DFT results

With RPBE at r2SCAN's lattice, we obtain for a B<sub>Mg</sub>-Ti<sub>Mg</sub> pair in periclase (MgO) (charge +1, C1 symmetry, local vibrational mode: the highest of 4, mainly a stretch of O-B) (remark: its lab check passed, but had no case like this) a mode frequency (harmonic) of 1146 cm⁻¹.
With RPBE at r2SCAN's lattice, we obtain for a Si<sub>As</sub>-H<sub>i</sub> pair in cubic BAs [F-43m] (charge 0, Cs symmetry, local vibrational mode: the 3rd highest of 9) a harmonic vibrational frequency (64-site supercell, single k-point) of 794 cm⁻¹.
Calculations on Al on La's site next to Ge on La's site in hexagonal La2O3 [P-3m1] (charge -1, C1 but nearly Cs symmetry, local vibrational mode: the 2nd highest of 4, mainly a stretch of O-Al) with RPBE at r2SCAN's lattice (remark: its lab check passed, but had no case like this) yield a mode frequency (harmonic) of 644 cm⁻¹.
Calculations on the band of the symmetric N-H stretch of weakly hydrogen-bonded NH2 bonded to Si (one mode per cell) at the reacting site after the step N-H* + N-Hf(NH2)3* → (N)2Hf(NH2)2* + NH3 (earlier: HfCl4 binds at N-H and loses Cl as HCl, then NH3 replaces the grafted group's Cl with NH2, releasing HCl (three times)) on β-Si<sub>3</sub>N<sub>4</sub>(0001) covered with NH<sub>2</sub> (6.0 nm⁻²) and NH (6.0 nm⁻²) (1.5 nm² cell) with rev-vdW-DF2 (remark: such values missed their lab check in r2SCAN+rVV10; the product may have lower forms) yield a harmonic normal-mode frequency of 3404 cm⁻¹.